Relaxed structures from a DFT study of interstitial Cu near the interface of amorphous Al2O3 on amorphous InGaZn4O7

They can include metastable forms and reference structures, such as a clean host or a free molecule. Learned potentials proposed many of the starting structures, and made any amorphous part.

A periodic cell (Al52CuGa11In11O155Zn44, charge +1), relaxed in r2SCAN:
274
Lattice="11 0 0 0 11 0 0 0 25.5228" pbc="T T T"
Al 3.617 1.347 0.05
Zn 3.554 4.381 0.054
Zn 0.55 1.324 0.211
O 5.507 3.881 0.174
O 8.556 7.746 0.179
Al 10.676 4.569 0.358
Zn 2.244 6.962 0.385
Zn 10.51 7.894 0.447
Zn 5.085 8.636 0.398
Ga 6.642 0.496 0.518
O 6.999 9.726 0.59
In 7.558 5.813 0.674
O 3.201 8.835 0.796
Zn 8.613 2.313 1.415
O 2.986 5.591 1.447
O 6.011 7.196 1.441
O 3.946 1.879 1.704
O 10.416 1.562 1.837
O 6.871 1.374 2.118
O 7.753 3.987 2.07
O 10.842 4.469 2.15
O 0.869 7.601 2.088
In 7.745 8.452 2.133
In 5.693 3.196 2.274
Zn 4.456 6.517 2.382
Zn 1.344 5.697 2.58
O 8.701 6.605 2.573
Zn 2.354 8.898 2.632
Zn 10.712 10.9 2.792
O 9.54 9.367 2.966
O 1.669 10.685 3.039
Ga 3.048 0.958 3.051
Zn 0.331 2.776 3.174
O 4.876 4.879 3.326
Zn 10.485 7.684 3.522
In 8.947 4.821 3.638
O 3.797 7.912 3.616
O 6.957 9.594 3.664
Zn 6.327 0.618 3.836
O 2.16 2.438 3.808
O 4.411 10.979 3.799
O 5.462 2.502 4.396
O 1.947 5.472 4.444
Zn 5.243 8.992 4.423
Ga 8.659 10.03 4.612
O 10.205 3.379 4.718
In 3.428 3.857 4.661
O 10.293 0.182 4.793
Zn 5.746 5.777 4.823
O 0.942 8.396 4.83
O 9.955 6.329 5.044
Zn 2.613 7.299 5.066
Zn 1.052 10.352 5.177
O 7.567 5.027 5.271
O 7.676 0.46 5.35
O 6.375 7.409 5.55
Zn 4.337 0.607 5.659
In 0.378 4.847 5.751
O 8.934 8.671 5.834
Zn 9.446 1.603 5.899
Ga 8.148 6.881 5.905
O 2.476 0.3 6.131
O 4.653 4.683 6.085
In 6.463 3.268 6.163
O 5.034 9.79 6.201
In 10.788 7.991 6.585
O 1.845 3.61 6.654
O 3.286 7.733 6.816
Zn 6.646 10.815 6.89
O 5.431 1.49 7.041
Zn 1.533 1.681 6.978
O 8.222 2.506 7.131
Zn 5.374 8.159 7.2
Zn 2.913 9.645 7.309
O 0.59 6.199 7.426
O 0.839 9.533 7.441
O 10.731 1.522 7.58
O 8.738 6.887 7.733
Zn 4.686 5.138 7.962
O 6.255 4.059 8.205
Zn 2.362 6.832 8.214
O 6.775 9.645 8.412
Zn 4.246 1.244 8.549
Zn 9.723 2.912 8.519
Ga 1.982 3.863 8.51
O 5.616 6.776 8.498
Zn 0.082 10.87 8.594
Zn 7.007 2.365 8.752
Zn 7.316 5.644 8.805
O 2.576 2.155 8.898
Zn 10.25 5.761 8.925
O 3.854 10.361 8.879
O 3.127 5.148 9.121
In 8.36 8.52 9.124
O 8.801 4.504 9.341
O 0.405 4.042 9.406
O 9.546 10.158 9.654
O 5.702 1.437 9.922
O 2.376 7.733 9.86
Zn 5.709 10.288 10.024
O 8.585 2.083 10.054
O 10.431 7.176 10.244
O 1.136 0.019 10.257
Zn 5.551 7.301 10.342
O 7.537 7.102 10.409
In 2.815 9.662 10.594
Ga 8.564 0.397 10.724
In 2.157 1.735 10.971
Ga 1.075 7.281 11.043
Ga 8.416 3.726 11.087
O 4.755 8.895 11.13
Zn 3.462 5.136 11.171
O 7.196 10.382 11.304
Ga 5.422 2.512 11.375
O 6.601 3.95 11.376
Zn 0.395 4.411 11.359
Zn 10.786 9.999 11.386
O 3.717 3.222 11.552
Zn 8.968 6.963 11.726
O 3.48 0.327 11.788
O 9.604 4.968 11.84
O 4.913 6.193 11.899
O 1.689 5.781 12.049
O 1.204 8.836 12.024
O 0.69 2.657 12.141
O 9.668 0.366 12.222
O 9.43 8.633 12.659
Zn 6.426 5.368 12.788
Zn 4.587 7.97 12.778
O 8.458 2.67 12.865
Zn 8.002 9.857 12.981
O 5.641 1.633 13.113
Ga 10.16 1.967 13.101
Al 4.118 0.551 13.386
O 8.001 6.248 13.617
Zn 0.047 8.565 13.676
Zn 9.649 5.264 13.791
O 2.951 7.547 13.876
Zn 4.296 3.272 14.016
Al 1.952 6.055 13.994
Ga 7.113 2.441 14.087
Zn 1.543 2.68 14.132
O 2.719 4.439 14.244
O 0.208 6.656 14.247
O 6.206 8.217 14.229
O 3.181 1.677 14.265
O 6.18 4.077 14.342
O 4.218 9.998 14.304
O 0.17 1.239 14.399
O 10.537 3.731 14.396
O 7.215 10.543 14.599
O 1.217 9.642 14.817
Cu 4.96 6.972 14.924
Al 2.831 8.969 14.933
Al 7.617 7.297 15.003
Al 5.763 9.741 15.281
Al 0.339 10.999 15.547
O 7.774 1.857 15.73
O 9.08 7.791 15.87
O 9.696 10.399 15.948
Al 8.11 0.154 15.97
O 1.836 5.999 16.01
Al 10.73 3.736 16.122
Al 2.904 4.394 16.148
Al 5.945 4.662 16.101
O 4.357 5.644 16.061
Al 0.18 6.694 16.077
O 4.589 3.232 16.158
O 1.472 3.218 16.262
O 6.86 6.317 16.271
O 5.329 0.129 16.555
O 10.11 5.385 16.614
O 3.194 8.447 16.568
O 6.417 8.891 16.734
O 7.426 4.093 17.006
Al 9.749 8.957 16.985
O 0.896 0.499 17.057
Al 4.823 1.757 17.105
O 0.351 8.189 17.071
O 9.842 2.801 17.254
Al 1.598 1.961 17.546
Al 7.958 2.45 17.544
Al 3.48 6.418 17.5
Al 8.549 5.343 17.567
O 7.738 0.059 17.728
Al 1.94 8.665 17.826
O 3.275 1.509 17.938
O 3.054 4.684 17.94
Al 6.434 7.454 17.855
Al 6.091 10.244 18.009
O 6.147 2.31 18.2
O 5.027 6.52 18.449
O 7.785 6.578 18.601
O 2.415 7.206 18.641
O 9.464 9.42 18.676
O 1.086 2.914 18.936
O 2.225 10.033 18.855
O 8.769 1.897 19.141
Al 10.19 3.053 19.126
O 9.184 4.562 19.111
O 5.966 8.805 19.098
O 5.095 0.127 19.343
Al 8.951 0.135 19.273
Al 3.334 0.34 19.276
Al 2.5 4.152 19.521
Al 5.743 3.068 19.726
O 3.94 3.073 20.11
O 6.457 4.662 20.061
O 1.127 5.285 20.071
Al 5.196 5.9 20.11
Al 9.995 8.489 20.075
Al 8.194 5.599 20.18
O 0.722 8.403 20.155
O 10.671 0.247 20.268
Al 2.002 6.957 20.353
Al 1.18 10.134 20.439
O 9.352 6.97 20.487
O 3.563 5.555 20.637
Al 5.026 8.623 20.595
O 7.748 10.777 20.563
O 2.442 0.416 20.808
Al 6.106 0.327 20.901
O 10.527 3.022 20.959
O 3.296 8.321 20.992
O 5.912 2.055 21.161
O 5.849 7.138 21.202
Al 0.552 4.367 21.437
Al 10.74 1.421 21.686
O 9.517 9.175 21.653
O 5.284 9.965 21.679
Al 4.266 2.613 21.861
O 2.172 3.757 22.043
O 8.358 5.537 22.043
O 1.82 6.627 22.153
Al 9.024 7.287 22.208
Al 8.4 10.465 22.24
O 0.943 10.061 22.372
O 9.225 1.113 22.526
Al 3.275 5.321 22.52
Al 2.345 0.31 22.602
O 3.963 1.131 22.782
O 4.71 4.075 22.816
Al 2.964 8.058 22.769
O 1.062 1.607 22.95
O 6.828 0.309 22.993
O 10.773 4.808 22.979
O 7.623 7.935 23.013
Al 5.967 7.208 23.102
O 4.202 6.815 23.169
O 10.429 7.486 23.297
O 7.542 3.367 23.405
Al 8.944 4.569 23.359
Al 10.612 9.302 23.395
Al 5.059 10.548 23.407
O 3.248 9.835 23.504
Al 7.892 1.648 23.555
Al 0.81 6.346 23.679
Al 1.637 3.255 23.781
O 8.959 9.939 23.908
Al 6.031 4.207 24.01
O 2.269 5.078 24.098
O 5.746 8.855 24.111
O 6.532 5.87 24.22
O 1.929 7.855 24.243
Al 7.694 8.881 24.568
O 3.024 2.729 24.752
Al 2.115 9.563 25.03
O 5.044 0.404 25.097
O 0.393 3.152 25.118
O 9.065 4.718 25.142
O 0.292 9.535 25.105
O 8.016 1.465 25.28
O 0.336 6.136 25.445
O 2.173 0.317 25.518

A periodic cell (Al52CuGa11In11O155Zn44, charge +2, net moment 1 μB), relaxed in r2SCAN:
274
Lattice="11 0 0 0 11 0 0 0 25.5228" pbc="T T T"
O 2.195 0.323 0.017
Al 3.636 1.355 0.047
Zn 3.593 4.402 0.041
Zn 0.573 1.338 0.198
O 5.547 3.91 0.159
O 8.57 7.743 0.181
Zn 2.281 6.95 0.346
Al 10.7 4.584 0.355
Zn 10.533 7.9 0.421
Zn 5.105 8.637 0.377
Ga 6.66 0.5 0.513
In 7.561 5.81 0.639
O 7.016 9.728 0.591
O 3.222 8.831 0.787
Zn 8.626 2.32 1.409
O 3.003 5.599 1.445
O 6.027 7.192 1.435
O 3.974 1.875 1.708
O 10.43 1.568 1.827
O 6.887 1.365 2.124
O 7.77 4.002 2.059
O 10.858 4.48 2.148
O 0.872 7.609 2.099
In 7.75 8.447 2.129
In 5.72 3.2 2.256
Zn 4.471 6.523 2.38
Zn 1.359 5.711 2.575
O 8.736 6.623 2.615
Zn 2.373 8.881 2.61
Zn 10.677 10.901 2.759
Ga 3.062 0.956 3.037
O 9.535 9.361 2.986
O 1.669 10.68 3.019
Zn 0.33 2.787 3.168
O 4.885 4.879 3.319
Zn 10.471 7.659 3.508
O 3.797 7.899 3.637
In 8.938 4.821 3.651
O 6.953 9.56 3.686
Zn 6.303 0.609 3.841
O 2.156 2.413 3.817
O 4.388 10.973 3.846
O 5.483 2.504 4.362
O 1.937 5.465 4.457
Zn 5.264 8.937 4.456
In 3.426 3.85 4.621
Ga 8.655 10.004 4.629
O 10.196 3.379 4.714
O 10.289 0.165 4.792
Zn 5.747 5.744 4.833
O 0.952 8.402 4.855
Zn 1.091 10.367 5.019
O 9.938 6.341 5.108
Zn 2.623 7.287 5.093
O 7.563 5.008 5.299
O 7.666 0.435 5.362
O 6.346 7.363 5.624
Zn 4.259 0.467 5.724
In 0.366 4.837 5.764
Zn 9.424 1.564 5.91
Ga 8.134 6.87 5.94
O 8.907 8.665 5.9
In 6.428 3.208 6.135
O 4.615 4.667 6.079
O 2.39 0.189 6.202
O 5.039 9.707 6.241
In 10.793 8.001 6.577
O 1.785 3.56 6.679
O 3.263 7.667 6.882
Zn 6.637 10.746 6.876
O 5.389 1.42 7.036
Zn 1.473 1.632 6.99
O 8.2 2.493 7.135
Zn 5.305 8.064 7.255
Zn 2.795 9.567 7.425
O 0.531 6.18 7.462
O 10.678 1.428 7.613
O 0.823 9.316 7.735
O 8.592 6.838 7.828
Zn 4.589 5.066 7.963
O 6.147 3.945 8.172
Zn 2.273 6.804 8.275
Zn 4.189 1.21 8.542
Zn 9.684 2.867 8.522
Ga 1.921 3.814 8.529
O 6.774 9.652 8.454
Zn 7.232 5.495 8.638
O 5.598 6.677 8.62
Zn 0.043 10.805 8.647
Zn 6.957 2.272 8.719
O 2.521 2.108 8.913
Zn 10.187 5.742 8.934
O 3.785 10.332 8.928
O 3.068 5.088 9.167
In 8.262 8.449 9.216
O 8.713 4.499 9.349
O 0.31 3.989 9.378
O 9.472 10.1 9.723
O 5.666 1.383 9.934
O 8.525 2.032 10.05
O 2.51 7.622 9.97
Zn 5.665 10.302 9.956
O 10.415 7.131 10.293
O 1.133 10.955 10.298
Zn 5.234 7.144 10.431
In 2.865 9.597 10.72
Ga 8.514 0.354 10.752
O 7.366 7.445 10.848
In 2.132 1.673 10.987
Ga 8.373 3.674 11.068
Ga 1.09 7.24 11.054
O 4.859 8.9 11.11
O 6.554 3.917 11.331
Zn 0.331 4.363 11.325
Zn 3.394 5.065 11.279
Ga 5.386 2.457 11.395
Zn 10.786 9.963 11.384
O 3.684 3.16 11.549
O 7.148 10.416 11.511
O 9.547 4.921 11.832
Zn 9.03 6.982 11.81
O 3.467 0.303 11.861
O 1.614 5.71 12.05
O 1.235 8.797 12.023
O 0.688 2.647 12.145
O 9.678 0.406 12.225
O 4.849 6.121 12.157
Zn 6.414 8.672 12.242
Zn 6.55 5.301 12.723
O 9.515 8.71 12.687
O 8.424 2.65 12.874
Ga 10.164 2.026 13.147
O 5.619 1.644 13.153
Zn 8.398 10.16 13.194
Al 4.114 0.512 13.458
O 8.025 6.252 13.607
Zn 0.142 8.582 13.688
Zn 9.613 5.198 13.788
O 2.87 7.42 13.905
Al 1.799 5.978 13.985
Cu 4.547 6.555 14.044
Ga 7.1 2.442 14.126
Zn 1.58 2.61 14.144
Zn 4.311 3.24 14.069
O 6.325 8.253 14.134
O 2.706 4.405 14.186
O 0.089 6.655 14.161
O 6.189 4.109 14.329
O 0.203 1.173 14.352
O 3.217 1.64 14.375
O 10.516 3.678 14.395
O 4.252 9.963 14.352
O 7.251 10.642 14.615
O 1.301 9.624 14.844
Al 2.903 8.88 14.91
Al 7.628 7.322 14.987
Al 5.822 9.735 15.233
Al 0.376 10.976 15.549
O 7.799 1.906 15.764
O 4.321 5.795 15.835
O 1.656 5.918 15.892
O 9.136 7.764 15.86
O 9.698 10.399 15.922
Al 8.122 0.203 16.028
Al 0.044 6.742 16.005
Al 10.761 3.765 16.124
Al 2.86 4.466 16.091
Al 5.928 4.761 16.077
O 1.489 3.211 16.225
O 4.613 3.327 16.17
O 6.775 6.39 16.189
O 5.375 0.173 16.537
O 10.07 5.384 16.574
O 3.213 8.336 16.563
O 6.486 8.925 16.682
O 7.413 4.166 16.992
O 0.353 8.198 17.047
Al 9.751 8.972 16.991
O 0.873 0.524 17.061
Al 4.851 1.806 17.084
O 9.85 2.85 17.256
Al 3.55 6.549 17.402
Al 1.623 1.971 17.52
Al 7.964 2.529 17.555
Al 8.586 5.337 17.587
O 7.755 0.064 17.758
O 3.078 4.796 17.838
Al 6.457 7.467 17.781
Al 1.934 8.651 17.821
O 3.3 1.526 17.904
Al 6.101 10.27 17.987
O 6.17 2.351 18.192
O 5.08 6.484 18.357
O 7.815 6.61 18.543
O 2.462 7.213 18.627
O 9.481 9.444 18.672
O 2.252 10.044 18.809
O 1.123 2.968 18.881
O 5.923 8.804 19.028
O 8.786 1.928 19.135
Al 10.221 3.072 19.119
O 9.204 4.581 19.123
Al 3.358 0.351 19.243
O 5.117 0.146 19.328
Al 8.964 0.164 19.276
Al 2.532 4.219 19.418
Al 5.755 3.11 19.717
O 3.95 3.141 20.049
O 6.486 4.702 20.046
O 1.167 5.295 20.055
Al 5.222 5.941 20.058
O 0.744 8.418 20.115
Al 10.015 8.518 20.07
Al 8.203 5.629 20.175
O 10.691 0.261 20.252
Al 2.046 6.971 20.335
Al 1.206 10.148 20.41
O 9.335 7.013 20.468
O 3.594 5.606 20.604
Al 5.036 8.664 20.568
O 7.759 10.798 20.563
O 2.461 0.435 20.773
Al 6.118 0.368 20.895
O 10.587 3.021 20.938
O 3.306 8.36 20.974
O 5.889 2.091 21.144
O 5.873 7.177 21.16
Al 0.625 4.354 21.419
Al 10.766 1.424 21.681
O 9.549 9.201 21.654
O 5.302 9.993 21.664
Al 4.215 2.666 21.827
O 2.247 3.747 22.046
O 8.403 5.551 22.036
O 1.849 6.639 22.134
Al 9.046 7.301 22.2
Al 8.413 10.48 22.237
O 0.97 10.075 22.347
O 9.248 1.127 22.521
Al 3.316 5.353 22.502
Al 2.368 0.327 22.575
Al 2.982 8.089 22.75
O 3.968 1.166 22.76
O 4.736 4.107 22.791
O 1.086 1.62 22.947
O 6.843 0.338 22.981
O 10.83 4.799 22.96
O 7.646 7.954 22.997
O 4.228 6.852 23.141
Al 5.989 7.235 23.073
Al 8.992 4.572 23.341
O 10.454 7.495 23.283
O 7.577 3.385 23.39
Al 10.632 9.319 23.374
Al 5.077 10.578 23.392
Al 7.914 1.666 23.55
O 3.268 9.861 23.497
Al 0.838 6.356 23.658
Al 1.667 3.272 23.784
O 8.974 9.951 23.906
Al 6.059 4.225 23.977
O 2.308 5.102 24.086
O 5.772 8.878 24.098
O 6.544 5.893 24.194
O 1.952 7.873 24.225
Al 7.713 8.888 24.563
O 3.048 2.746 24.763
Al 2.136 9.576 25.022
O 5.064 0.42 25.087
O 0.42 3.168 25.118
O 9.095 4.736 25.125
O 0.311 9.547 25.089
O 8.027 1.479 25.277
O 0.367 6.147 25.431

A periodic cell (Al52CuGa11In11O155Zn44, charge +3), relaxed in r2SCAN:
274
Lattice="11 0 0 0 11 0 0 0 25.5228" pbc="T T T"
Al 3.61 1.354 0.036
Zn 3.535 4.369 0.062
Zn 0.544 1.332 0.198
O 5.492 3.882 0.176
O 8.55 7.749 0.189
Al 10.666 4.573 0.368
Zn 2.24 6.955 0.376
Zn 5.081 8.649 0.415
Ga 6.636 0.497 0.518
Zn 10.504 7.894 0.463
O 6.987 9.725 0.599
In 7.554 5.822 0.683
O 3.193 8.832 0.789
Zn 8.61 2.323 1.398
O 2.981 5.59 1.446
O 6.015 7.206 1.453
O 3.934 1.897 1.69
O 10.414 1.573 1.83
O 6.872 1.38 2.112
O 7.756 3.997 2.067
O 0.872 7.6 2.098
In 7.745 8.459 2.142
O 10.837 4.472 2.164
In 5.701 3.201 2.258
Zn 4.454 6.516 2.37
Zn 1.347 5.696 2.582
O 8.71 6.62 2.597
Zn 2.36 8.893 2.615
Zn 10.688 10.903 2.751
Ga 3.053 0.967 3.028
O 9.546 9.365 2.982
O 1.666 10.692 3.01
Zn 0.337 2.771 3.175
O 4.885 4.882 3.316
Zn 10.488 7.676 3.516
In 8.965 4.815 3.627
O 3.804 7.917 3.608
O 6.972 9.616 3.678
Zn 6.334 0.627 3.827
O 2.164 2.424 3.833
O 4.407 10.983 3.79
O 5.478 2.501 4.375
O 1.96 5.469 4.447
Zn 5.249 8.999 4.391
In 3.45 3.859 4.637
Ga 8.681 10.031 4.625
O 10.221 3.375 4.733
O 10.314 0.189 4.786
Zn 5.778 5.773 4.797
O 0.97 8.417 4.835
Zn 1.106 10.378 5.04
O 9.975 6.346 5.053
Zn 2.631 7.293 5.056
O 7.704 0.482 5.344
O 7.59 5.015 5.264
O 6.41 7.405 5.527
Zn 4.322 0.592 5.647
In 0.394 4.849 5.753
Zn 9.46 1.605 5.883
Ga 8.182 6.874 5.885
O 8.948 8.693 5.88
O 2.457 0.263 6.133
In 6.478 3.265 6.137
O 4.679 4.676 6.069
O 5.052 9.782 6.182
In 10.827 8.008 6.576
O 1.852 3.601 6.675
O 3.317 7.709 6.811
Zn 1.527 1.686 6.916
Zn 6.648 10.824 6.857
O 5.428 1.494 7.008
O 8.245 2.503 7.128
Zn 5.364 8.13 7.143
Zn 2.907 9.623 7.298
O 0.618 6.196 7.428
O 10.749 1.497 7.585
O 0.902 9.406 7.615
O 8.757 6.851 7.722
Zn 4.718 5.144 7.932
O 6.289 4.058 8.193
Zn 2.368 6.843 8.219
O 6.801 9.705 8.408
Zn 4.255 1.245 8.515
Zn 9.767 2.902 8.512
Ga 2.013 3.854 8.521
O 5.663 6.777 8.465
Zn 0.121 10.851 8.585
Zn 7.046 2.361 8.726
Zn 7.365 5.624 8.762
O 3.873 10.363 8.847
O 2.609 2.156 8.942
Zn 10.309 5.759 8.926
In 8.35 8.509 9.019
O 3.176 5.136 9.118
O 8.859 4.493 9.33
O 0.461 4.05 9.457
O 9.57 10.098 9.64
O 5.734 1.442 9.878
O 2.492 7.674 9.907
Zn 5.733 10.316 9.999
O 8.642 2.064 10.056
O 10.525 7.149 10.277
Zn 5.593 7.308 10.299
O 1.141 10.994 10.286
O 7.58 7.11 10.374
In 2.843 9.661 10.544
Ga 8.582 0.351 10.652
In 2.173 1.725 10.975
Ga 8.485 3.717 11.061
Zn 3.537 5.168 11.117
Ga 1.163 7.254 11.065
O 4.795 8.907 11.076
Ga 5.478 2.483 11.344
Zn 10.813 9.898 11.335
O 7.196 10.423 11.321
O 6.668 3.914 11.352
Zn 0.441 4.423 11.401
O 3.8 3.258 11.625
O 3.535 0.335 11.734
Zn 9.024 6.979 11.662
O 9.636 4.977 11.845
O 4.97 6.219 11.917
O 0.689 2.63 12.138
O 1.778 5.788 12.118
O 1.292 8.8 12.066
O 9.671 0.279 12.194
Zn 6.495 5.334 12.708
Zn 4.692 8.031 12.719
O 9.439 8.611 12.69
O 8.532 2.697 12.912
Ga 10.174 1.858 13.012
Zn 8.085 9.949 12.966
O 5.683 1.602 13.089
Al 4.124 0.588 13.347
O 8.006 6.275 13.581
Zn 0.06 8.594 13.68
Zn 4.239 3.322 13.781
Zn 9.633 5.266 13.786
Al 2.027 6.054 14.011
Ga 7.12 2.436 14.061
Zn 1.493 2.716 14.145
O 3.278 7.46 14.107
O 3.147 1.729 14.163
O 6.139 4.057 14.277
O 2.749 4.46 14.307
O 0.368 6.761 14.338
O 6.036 8.191 14.25
O 4.208 10.061 14.295
O 10.74 3.946 14.432
O 0.062 1.329 14.472
O 7.218 10.459 14.631
O 1.241 9.721 14.749
Al 7.589 7.364 14.901
Al 2.841 9.06 14.949
Cu 4.923 6.963 15.121
Al 5.698 9.825 15.329
Al 0.317 0.022 15.543
O 7.751 1.857 15.733
O 6.482 6.392 15.938
O 8.886 7.818 15.943
O 9.688 10.385 15.922
Al 8.102 0.148 15.986
Al 5.912 4.571 16.037
O 4.581 3.222 16.149
Al 10.809 3.821 16.148
O 4.336 5.602 16.135
O 1.948 5.994 16.149
Al 0.344 6.71 16.147
Al 2.933 4.301 16.182
O 1.498 3.185 16.299
O 5.328 0.185 16.561
O 3.172 8.585 16.577
O 10.219 5.475 16.692
O 6.208 8.873 16.756
O 7.477 4.241 16.878
O 0.344 8.248 17.035
Al 9.707 8.955 16.984
O 0.878 0.49 17.062
Al 4.824 1.784 17.143
O 9.814 2.954 17.238
Al 7.976 2.557 17.486
Al 1.592 1.934 17.586
Al 8.691 5.324 17.624
Al 3.376 6.326 17.587
O 7.71 10.972 17.718
Al 1.931 8.727 17.838
Al 6.341 7.536 17.949
O 3.275 1.514 17.959
O 3.072 4.6 17.999
Al 6.054 10.269 18.038
O 6.184 2.418 18.163
O 7.731 6.567 18.419
O 4.957 6.555 18.479
O 2.342 7.228 18.639
O 9.473 9.435 18.67
O 2.22 10.059 18.9
O 8.778 1.885 19.043
O 1.061 2.892 18.96
Al 10.184 3.049 19.153
O 9.146 4.562 19.173
O 5.967 8.846 19.161
Al 8.939 0.132 19.261
O 5.107 0.194 19.348
Al 3.333 0.369 19.328
Al 2.489 4.123 19.612
Al 5.748 3.076 19.737
O 6.432 4.693 20.05
O 3.95 3.044 20.14
O 1.081 5.288 20.065
Al 5.145 5.904 20.134
Al 9.958 8.515 20.083
Al 8.116 5.601 20.205
O 0.682 8.408 20.174
O 10.654 0.259 20.275
Al 1.943 6.971 20.363
O 9.175 7.043 20.43
Al 1.158 10.146 20.471
O 3.52 5.534 20.635
Al 4.999 8.622 20.636
O 7.753 10.794 20.564
O 2.422 0.437 20.839
Al 6.123 0.338 20.946
O 10.492 3.023 20.971
O 3.269 8.312 20.992
O 5.952 2.078 21.171
O 5.831 7.13 21.208
Al 0.507 4.381 21.447
Al 10.731 1.424 21.704
O 9.505 9.183 21.666
O 5.256 9.979 21.682
Al 4.305 2.603 21.887
O 2.134 3.776 22.016
O 8.364 5.543 22.04
O 1.793 6.626 22.154
Al 8.987 7.305 22.2
Al 8.4 10.477 22.25
O 0.922 10.074 22.387
O 9.215 1.122 22.537
Al 3.245 5.321 22.53
Al 2.334 0.321 22.629
O 3.972 1.127 22.791
O 4.698 4.085 22.816
Al 2.938 8.058 22.776
O 6.814 0.318 22.971
O 1.051 1.62 22.962
O 10.75 4.811 22.994
O 7.596 7.942 23.02
Al 5.945 7.212 23.127
O 4.181 6.816 23.164
O 10.405 7.483 23.279
O 7.525 3.381 23.407
Al 8.926 4.579 23.375
Al 10.596 9.301 23.409
Al 5.041 10.542 23.419
O 3.231 9.833 23.505
Al 7.875 1.662 23.552
Al 0.783 6.348 23.684
Al 1.619 3.264 23.778
O 8.943 9.943 23.917
Al 6.017 4.217 24.021
O 2.248 5.077 24.095
O 5.726 8.86 24.118
O 6.521 5.876 24.229
O 1.904 7.856 24.243
Al 7.684 8.882 24.578
O 3.019 2.732 24.729
Al 2.1 9.563 25.034
O 5.037 0.402 25.101
O 0.389 3.163 25.127
O 0.277 9.533 25.118
O 9.053 4.719 25.155
O 8.002 1.467 25.273
O 2.165 0.321 25.501
O 0.322 6.141 25.452
